Simulation summary

With r2SCAN, we obtain for Ir6LiAl5 in Cmmm (+1.5% uniaxial strain along [001]) a longest Li bond length in the first coordination shell of 2.594 Å and a strain averaged over the two transverse directions of -0.371 %.
Calculations on Cu4LiAl in C2/m (+1% uniaxial strain along [001]) with r2SCAN yield a longest Li bond length in the first coordination shell of 2.648 Å and a strain averaged over the two transverse directions of -0.342 %.
Calculations on monoclinic Li4CrFe3O8 in P2/m, No. 10 (biaxially strained by -2.4% in the (001) plane) with r2SCAN yield a longest Li bond length in the first coordination shell of 2.122 Å and a (001) out-of-plane strain of 1.219 %.
With HSE06, we obtain for monoclinic Li2CrBr4 in C2/m, No. 12 (biaxially strained by +1.6% in the (010) plane) a longest Li bond length in the first coordination shell of 2.944 Å and a (010) out-of-plane strain of -1.012 %.
With PBEsol, we obtain for orthorhombic LiHTe in Pmc21, No. 26 (biaxially strained by +2.25% in the (100) plane) a longest Li bond length in the first coordination shell of 2.822 Å and a (100) out-of-plane strain of -2.193 %.
Calculations on monoclinic Li2SnGeS4 in Cm, No. 8 (biaxially strained by -1.5% in the (100) plane) with HSE06 yield a longest Li bond length in the first coordination shell of 2.472 Å and a (100) out-of-plane strain of 1.345 %.
With r2SCAN, we obtain for triclinic MgIn7La4Pt2Li2 in P1, No. 1 a longest Li bond length in the first coordination shell of 3.377 Å.
Calculations on monoclinic Li2CdSiS2Se2 in Cc, No. 9 (biaxially strained by +1.5% in the (001) plane) with r2SCAN yield a longest Li bond length in the first coordination shell of 2.584 Å and a (001) out-of-plane strain of -0.898 %.
With HSE06, we obtain for monoclinic Li4Ba2SrCaP4 in C2/m, No. 12 (uniaxial [100] strain of +1.5%) a longest Li bond length in the first coordination shell of 2.599 Å and a strain averaged over the two transverse directions of -0.297 %.
With PBEsol, we obtain for monoclinic LiCrS2 in C2/m, No. 12 (P = 1.5 GPa) a longest Li bond length in the first coordination shell of 2.549 Å and a volume change of -2.090 %.
Calculations on orthorhombic Li5NBr2 in Immm, No. 71 (biaxially strained by +3% in the (001) plane) with HSE06 yield a longest Li bond length in the first coordination shell of 2.000 Å and a (001) out-of-plane strain of -1.386 %.
With HSE06, we obtain for monoclinic RbLiH2Br2Cl2 in C2, No. 5 (uniaxial [010] strain of -1.2%) a longest Li bond length in the first coordination shell of 2.526 Å.
Calculations on LiTaS3 in Pnma with r2SCAN yield a longest Li bond length in the first coordination shell of 2.490 Å.